| Crystal | Space group | Case | Functional | Remark | Result |
|---|---|---|---|---|---|
| Co | P63/mmc | free-standing 0.2 nm thick (0001) film, 1 atomic layer | PBEsol | - | density of states at the Fermi level 1.85 states/(eV atom) |
| amorphous In-Ga mixed oxide with a molar In-to-Ga ratio of 2:1 | - | O atom (bonded to 4 In; 3.25 Å from the defect) at interstitial H (charge -1; as a hydroxyl; nearest metals In at 2.4 Å, In at 2.6 Å, In at 2.7 Å, In at 2.8 Å and Ga at 3.1 Å) | HSE06 on r²SCAN geometries | such values missed their lab check; a learned potential made the glass; metals trap two of the electrons, and in HSE06 such forms are almost never as stable as charge +1 | quadrupole coupling C_Q of ¹⁷O -2.45 MHz |
| gas-phase electron-impact dissociative ionization e + YOBr → YBr⁺ + O + 2e | - | - | B2GP-PLYP-D3(BJ)//ωB97X-D3(BJ) | not checked against measurements | thermochemical threshold energy at 0 K 13.15 eV |
| zinc-blende InP | - | point defect Ir_In, net magnetization 2 μB (q = 0), 3 μB (q = -1) | r2SCAN | the spin is unsure; such energies were too low in their lab check | vertical photoionization energy (electron release from charge -1) 0.31 eV; vertical emission energy if radiative (hole capture at charge -1) 0.72 eV; vertical photoionization energy (hole release from charge 0) 1.01 eV |